DFT results

With EAM (force field), we obtain for Pd2Ag2Al [I4/mmm] (remark: doubtful: it relaxed to a cell whose proportions differ from the given one's by over 8%) a volume of 15.9 Å³/atom.

With BLYP, we obtain for the point defect V_Mo^0 in Ba2MoO4 [I4/mmm] (35-atom host supercell, chemical potentials taken from the elemental phases) (remark: doubtful: it includes the strain energy of another functional's geometry) a formation energy of 1.27 eV.

Calculations on Nb2WMo(1 1 0) [Fm-3m] (9.0 Å thick film) with r²SCAN yield a mean distance to the nearest neighbour of 2.732 Å, a distance between the film's outermost nuclei of 6.759 Å and a shortest distance between two atoms of 2.719 Å.

With HSE, we obtain for Cs2RbAsF6(1 1 0) [Fm-3m] (10.0 Å thick film) a computed band gap of 4.58 eV.

Calculations on Ti substituting for Hf (15-fold site) in Hf2Ni12P7 [P-6] (1 in 4) with r²SCAN yield a substitution energy of 0.39 eV.

With HSE, we obtain for Mg substituting for In in Ir3InB [R-3m] (1 in 7) (remark: doubtful: it includes the strain energy of another functional's geometry) a substitution energy of -1.01 eV.

With r²SCAN, we obtain for the point defect W_La in rhombohedral perovskite LaCuO3 (1 out of 8) a density of states within about 0.4 eV of the Fermi level of 0.270 states/eV per atom.

With HSE, we obtain for MoPtNi2(1 0 0) [I4/mmm] (3.7 Å thick film) (remark: doubtful: it includes the strain energy of another functional's geometry) a surface energy of 2.58 J/m2.

Calculations on CuGePSe(11-20) [R3m] (17.3 Å thick film) with r²SCAN yield a work function of 4.81 eV.

Calculations on the point defect Mo_Ru in marcasite-type RuN2 (1 out of 8) with PET-OMat-S (machine-learned potential) yield a substitution energy of -0.79 eV.

Calculations on Ba substituting for Cs in CsVS3 [P-1] (16.7% Ba) with HSE12s (remark: doubtful: the run may have ended in a false, metastable or unconverged electronic or spin state) yield a net spin moment of the cell of 3 μB and a largest spin moment on one atom of 1.708 μB.

With HSE, we obtain for AlB2(11-20) [P6/mmm] (4.5 Å thick film) a density of states within about 0.2 eV of the Fermi level of 0.202 states/eV per atom.